First-principles data

compound & space group & method & formation energy [eV/atom] \\
\hline
Nb2Al3 & Cmcm & PBEsol & -0.2 \\